When orthorhombic platinum silicide in Pnma (under biaxial strain of +1% in the (001) plane) is calculated with PBEsol, the computed energy band gap is 0.0 eV. Measurements on unstrained PtSi (B31, Pnma) find a band gap of 0 eV (a metal, no gap). We ran PET-OMat-S (machine-learned potential) on La2FeO4 in I4/mmm and found that its min. optical phonon freq. at Γ (imag. as negative) is 29.45 cm-1. We ran GW (G0W0 from LDA) on B1 calcium sulfide (P = 3 GPa) and found that its computed direct band gap is 4.978 eV. As measured, CaS (Fm-3m) at ambient pressure has a smallest direct gap of 5.3 eV. When Ga3PAs2 in P3m1 is calculated with LDA, the computed direct band gap is 0.751 eV. We ran PBE on Mn2SeTe in P-6m2 (+0.8% biaxial strain in the (0001) plane) and found that its mean atomic volume is 21 Å³ per atom. We ran r2SCAN on Ni4TiSiO8 in F-43m and found that its mean atomic volume is 10 Å³ per atom. When AlBP2 in P3m1 (under biaxial strain of -1% in the (0001) plane) is calculated with PBE, the electron effective mass is 0.42 m₀. When ordered Hf0.5Ti0.5O2 in P2_1/m (P = 3 GPa) is calculated with PET-MAD-S 1.6+D3(BJ) (machine-learned potential), the mean atomic volume is 10 Å³ per atom. We ran GFN1-xTB (tight binding) on Ti6CN5 in P2/m (remark: without LO-TO splitting) and found that its highest Γ-point phonon frequency is 541 cm-1. We ran EAM (force field) on Co4FePt3 in I4/mmm and found that its mean atomic volume is 12 Å³ per atom. When Pb7SnS4Se4 in Cmmm is calculated with PET-MAD-S 1.6 (machine-learned potential), the mean atomic volume is 28 Å³ per atom. We ran rSCAN on LiPtF6 in R-3 (+1.5% biaxial strain in the (0001) plane, other dimensions held) and found that its D(E) averaged from about 0.2 eV below to about 0.2 eV above E_F is 0.951 states/eV per atom, its E_strained − E_unstrained is -0.275 meV atom⁻¹ and its mean in-plane stress σ_∥ (positive = tensile) is 0.760 GPa. We ran Stillinger-Weber (force field) on Cd2SeS in P-4m2 (+1.5% biaxial strain in the (001) plane) and found that its E_strained − E_unstrained is 3.769 meV atom⁻¹ and its mean in-plane stress σ_∥ (positive = tensile) is 1.504 GPa. We ran GFN1-xTB (tight binding) on TiO2(B) in C2/m (+2.4% biaxial strain in the (001) plane) (remark: doubtful) and found that its electron effective mass is 2.76 m₀. Experimentally, unstrained TiO2 (anatase, I41/amd) has an electron mass of 1 m_e (approximate). When Sr3ZrRuO7 in I4mm is calculated with AM05 (remark: doubtful: the run may have ended in a false, metastable or unconverged electronic or spin state), the magnetization M is 0.0 μB per atom. We ran HSE06 on an isolated sheet of ordered InGa0.5Al0.5Se3 (strained +6% along both in-plane axes) and found that its computed energy band gap is 1.9 eV.